Compound, Theory, Remark, ΔE(Ru_Ir–V_Ir) vs. the lowest-energy Ru configuration there [eV]
migration of Ru atoms through the bulk iridium lattice, RPBE, the same calculation in r2SCAN missed its lab check; not relaxed in its magnetic state, 1.57